Calculated properties

compound & space group & case & method & remark & result \\
\hline
amorphous 1:1:2 indium-gallium-zinc oxide & - & Zn atom (bonded to 4 O; 2.90 Å from the defect) at interstitial H (charge +1; as a hydroxyl; nearest metals Ga at 2.5 Å, In at 2.7 Å, Zn at 2.7 Å, Zn at 2.7 Å and Zn at 2.9 Å) & HSE06 on r2SCAN geometries & such values missed their lab check; a learned potential made the glass & quadrupole coupling C_Q of ⁶⁷Zn 28.2 MHz \\
gas-phase oxidative-addition TS for Ru(CH$_2$CHCHCH$_2$)(CO)$_2$ + CH$_3$OH → RuH(CH$_2$CHCHCH$_2$)(CH$_3$O)(CO)$_2$ & - & singlet path & ωB97X-D3(BJ) & - & O-H distance (breaking bond) 1.54 Å; O-H Mayer bond order (breaking bond) 0.22; Ru-O distance (forming bond) 2.12 Å; Ru-O Mayer bond order (forming bond) 0.56; Ru-H distance (forming bond) 1.60 Å; Ru-H Mayer bond order (forming bond) 0.62 \\
conversion of SiH$_4$* and F* to SiH$_3$* and HF* on the Si-terminated (210) facet of HfSi (unit cell with b < c < a) & - & - & RPBE//rev-vdW-DF2 & - & activation barrier from the separately adsorbed reactants 1.76 eV \\
H2O adsorbed on Ru/Si-terminated CsCl-type RuSi(110) precovered with 14.4 Si per nm² & - & 0.97 nm² cell & optB88-vdW//rev-vdW-DF2 & the same calculation in rev-vdW-DF2 missed its lab check on clean surfaces & adsorption energy (negative if bound) -0.23 eV \\
parallel bilayer of H-WTe2 on GaS in AbbA BcB stacking & - & sites lettered from the bottom, anions in capitals, strained to a common lattice & LDA & not checked against measurements & valence band maximum relative to the vacuum above -5.000 eV; conduction band minimum relative to the vacuum above -3.977 eV \\
cubic diamond (C) & - & point defect $\mathrm{Tc_{C}}$, net spin 1 μB at charge 0 and 0 μB at charge -1 & r2SCAN & such energies were too low in their lab check & vertical emission energy if radiative (electron capture at charge 0) 1.89 eV; vertical photoionization energy (electron release from charge -1) 1.95 eV; vertical emission energy if radiative (hole capture at charge -1) 2.41 eV; vertical photoionization energy (hole release from charge 0) 2.47 eV \\
As-vacancy defect near the interface of pseudomorphically strained In$_{0.5}$Al$_{0.5}$As on In$_{0.5}$Ga$_{0.5}$As(001) & - & 2.2 Å into the In0.5Al0.5As from interface 1, at a site bonded to 2 Al + 2 In & HSE06 & one site in one model; this method missed its lab check & isotropic In-115 hyperfine coupling of the atom with the most spin (charge state +2) 434.1 MHz \\
tetragonal N$_3$Nb$_4$ & No. 139 & F hopping between interstitial positions, at rest F takes a site of N and pushes that atom out, at the highest saddle for diffusion in three dimensions, F next to 4 Nb and 3 N, host N displaced off the lattice sites & r2SCAN & rough, from a coarse k-mesh & relaxation volume 16.4 Å³ \\
cubic W & No. 229 & Rh solute substituting for W at the 71° mixed dislocation with Burgers vector 1/2⟨111⟩, Burgers vector 1/2⟨111⟩, line along ⟨111⟩, glide plane (110), one defect per 8.2 Å of line & PBEsol & - & distance from Rh to its nearest atom (at the core) 2.48 Å; Löwdin charge of Rh (at the core) 0.22 e; distance of its best site from the core's centre 1.3 Å; excess Voronoi volume of its best site in the clean core -3.1 % \\
Ga3AlP4 & P-43m & Ti on Al's site, an ordered alloy & r2SCAN with HSE06 band edges & less sure for a partly filled d or f shell; this method missed its lab check & transition level above valence band (+1/0) 0.99 eV; transition level below conduction band (+1/0) 1.30 eV; transition level above valence band (0/-1) 1.66 eV; transition level below conduction band (0/-1) 0.63 eV \\
m-O$_2$Zr & - & point defect $\mathrm{Sb_{Zr}}$, net spin 1 μB at charge 0 and 0 μB at charge -1 & r2SCAN & one charge is never the lowest (negative U); the host also self-traps holes; such barriers missed their lab check, and real ones can be far lower & classical capture barrier from the configuration-coordinate curves (hole capture at charge -1) 0.44 eV; Marcus capture barrier (hole capture at charge -1) 0.33 eV \\
cubic AlAs & No. 216 & substitutional Cu on the Al site at the Al-core 90° Shockley partial, Burgers vector 1/6⟨112⟩, line along ⟨110⟩, glide plane (111), core structure: glide set, with the double-period reconstruction, one defect per 16.1 Å of line & HSE06 on r2SCAN geometries & the same calculation in r2SCAN missed its lab check in Si & binding energy to the dislocation (positive if they attract, charge 0) 2.23 eV \\